compound; space group; system; theory; average bond length from Ti to its 10 closest atoms [Å]; average bond length from Hf to its 10 closest atoms [Å]
HfTiGe₂Si₂; P2, monoclinic; SL with (m, n) = (2, 2); DFT (PBE); 2.772; 2.833